DFT results

[DFT-PBEsol] Sr2NiZn3Ga4 (C222, #21), Hg_{Ga} (site 1 of 3), substitution level 1/12: N(E) within ~0.4 eV of EF = 0.480 states/eV per atom
[DFT-PBEsol] Ga5PAs3Sb (Cm, #8), (010) surface, t_film = 4.0 Å: EA = 3.73 eV
[BEEF-vdW] Cr5Mn, (100) film, about 13 Å thick ({100} on the underlying cubic axes) (remark: doubtful): theoretical energy gap = 0.00 eV
[TM] Ta3WN4 (C2, #5): N(E) within ~0.4 eV of EF = 0.339 states/eV per atom